Computed values

ordered W0.5Mo0.5Se2, 2D sheet, +1% biaxial strain in its plane by PET-MAD-S 1.6 (machine-learned potential) → lowest optical-branch frequency at the BZ center (negative for an imaginary mode) 99.64 cm^-1
orthorhombic W2MoSi6 (C222), +0.5% biaxial strain in the (010) plane by PET-MAD-S 1.6 (machine-learned potential) → ΔE vs. the undeformed cell 0.892 meV per atom, average in-plane stress (tensile positive) 2.205 GPa
orthorhombic CoAl (Pmm2), -1.5% uniaxial strain along [001] by DFT-PBE → average DOS within approximately ±0.2 eV of the Fermi level 0.820 states/eV per atom, spin polarization around the Fermi energy -41.51 %, highest spin moment of any atom 1.206 Bohr magnetons
monoclinic Sn3GeSi2N8 (Pm), +0.75% biaxial strain in the (010) plane by DFT-PBEsol → volume per atom 13.8 Å³/atom
monoclinic HfZr2SiO8 (C2/m) by DFT-PBEsol → shortest center-to-vertex distance in the O coordination polyhedron 1.820 Å, maximum distance from O to its first-shell neighbors 2.114 Å
cubic Ca2ZrTiO6 (Fm-3m) by SevenNet-l3i5 (machine-learned potential) → volume per atom 13.0 Å³/atom
monoclinic GeSi2N4 (Cc) by DFT-PBE → calculated minimum direct energy gap 3.322 eV
tetragonal BaSrZr2O6 (P4/mmm), at 4.5 GPa by HSE06@PBE → calculated electronic band gap 5.14 eV